Computed values

| Formula | Space group | Functional | Average volume per atom [Å³/atom] |
|---|---|---|---|
| LaSbSe | #62 | r2SCAN+rVV10 | 28.6 |